Simulation summary

Crystal & Space group & Case & Functional & Remark & Result \\
\hline
wurtzite GaN & P63mc & In on Ga's site next to Mn on Ga's site, charge 0, spin 2, about Cs symmetry & DD-PBE0 on HSE06 geometries & - & N↑ − N↓ summed over all Ga atoms 0.11 electrons; N↑ − N↓ summed over all In atoms 0.00 electrons; N↑ − N↓ summed over all Mn atoms 3.74 electrons; N↑ − N↓ summed over all N atoms 0.15 electrons \\
β-Ga$_2$O$_3$ & C2/m, No. 12 & substitutional Li on the Ga site ($\mathrm{Li_{Ga}}$), -1 charge state, spin-1/2, at the Ga site with 4 O neighbors at an average distance of 1.84 Å, near-Cs symmetry & r²SCAN on HSE06 geometries & - & N↑ − N↓ summed over all Ga atoms -0.02 electrons; N↑ − N↓ summed over all Li atoms 0.00 electrons; N↑ − N↓ summed over all O atoms 1.02 electrons \\
GaP & - & substitutional Hf on the Ga site ($\mathrm{Hf_{Ga}}$), 0 charge state, total spin 1/2, near-D$_2$ geometry & r²SCAN on HSE06 geometries & - & N↑ − N↓ summed over all Ga atoms 0.20 electrons; N↑ − N↓ summed over all Hf atoms 0.53 electrons; N↑ − N↓ summed over all P atoms 0.27 electrons \\
ZrHfO$_4$ & Pc, No. 7 & defect pair of substitutional Ga on the Hf site and substitutional Ta on the Hf site ($\mathrm{Ga_{Hf}}$–$\mathrm{Ta_{Hf}}$), polar orthorhombic, layer-by-layer Hf/Zr ordering on (001), defect charge +1, total spin 1/2, defect point group ≈ C1 & DD-PBE0 on HSE06 geometries & a lower, rearranged state exists & N↑ − N↓ summed over all Ga atoms -0.01 electrons; N↑ − N↓ summed over all Hf atoms -0.01 electrons; N↑ − N↓ summed over all O atoms 1.03 electrons; N↑ − N↓ summed over all Ta atoms 0.00 electrons; N↑ − N↓ summed over all Zr atoms -0.01 electrons \\